First-principles data

Task: estimate the binary-encounter-Bethe (BEB) theory on G0W0 levels//ωB97X-D3(BJ) result for gaseous Bi(OH)3 (name: trihydroxobismuth) (remark: not checked against measurements).
Answer: total electron-impact ionization cross section at 12 eV 0.205 Å², total electron-impact ionization cross section at 15 eV 1.34 Å², total electron-impact ionization cross section at 20 eV 3.50 Å², total electron-impact ionization cross section at 30 eV 6.67 Å², total electron-impact ionization cross section at 50 eV 9.55 Å² and total electron-impact ionization cross section at 70 eV 10.4 Å²

Q: What does r²SCAN+rVV10 give for the removal of one surface atom as SiF4(g) on pristine p(2×2)-reconstructed Si<sub>0.5</sub>Ge<sub>0.5</sub>(100) slab with tilted dimers after F adsorption at 13.1 per nm² (1.23 nm² cell) (remark: not checked against measurements; a rebuilt layer, which a real surface needn't reach; an upper bound; one random arrangement of the alloy)?
A: The removal energy (at the easiest site found, with any ligands taken from the surface) is 1.84 eV.

Q: What does PBEsol ΔSCF on r²SCAN+rVV10 geometries give for an O atom (bonded to H and O, and to Hf of the surface) of intact adsorbed H2O2 on aminated monoclinic HfO<sub>2</sub>(001) slab with 3.8 NH<sub>2</sub> and 3.8 OH per nm², both in bridge sites (coverage 0.95 per nm²) (remark: not checked against measurements; the surface is metastable, as it has a lower form; less sure, as electrons probably drifted into a level that the hole pulls down)?
A: The core-level O 1s binding-energy shift (relative to O bonded to H and O in gaseous H2O2) is -2.28 eV.

Task: estimate the RPBE on r²SCAN geometries result for Bi on Ni's site in amorphous Ni60Nb40 (mean over sites) (remark: not checked against measurements; a learned potential made the glass; only 1 site gave a value; sites were chosen for an easy hop of the host's atom).
Answer: binding energy to a neighbouring Ni vacancy (positive if they attract) 0.47 eV and barrier to hop into a neighbouring Ni vacancy 0.06 eV